Calculated properties

HSE06 on r²SCAN geometries run on amorphous InGaZnO₄ generated with a cooling rate of 270 K/ps, O atom (bonded to 2 Ga and 1 Zn; 2.90 Å from the defect) at an O vacancy (charge 0; the missing O was bonded to 2 In and 1 Ga; nearest metals In at 1.0 Å, In at 2.2 Å, Ga at 2.9 Å, Ga at 3.4 Å and Zn at 3.7 Å) (remark: such values missed their lab check; a learned potential made the glass; the structure isn't a minimum in HSE06) finished: C_Q(¹⁷O) = 4.07 MHz
LAK on r²SCAN geometries run on amorphous 5:1:3 indium-gallium-zinc oxide, O atom (bonded to 3 In and 1 Zn; 3.73 Å from the defect) at an O vacancy (charge +2; the missing O was bonded to 4 In; nearest metals In at 2.1 Å, In at 2.4 Å, In at 2.5 Å, In at 2.6 Å and Zn at 3.7 Å) (remark: such values missed their lab check; a learned potential made the glass) finished: C_Q(¹⁷O) = 2.64 MHz